{"formula": "adsorbed Ni cluster of size n = 6 on Mo(110)", "case": "non-reacted adsorption configuration", "xc": "r2SCAN+rVV10", "remark": "this method missed its lab check", "energy of the heaped or upright form less the flat-lying form [eV]": 1.24}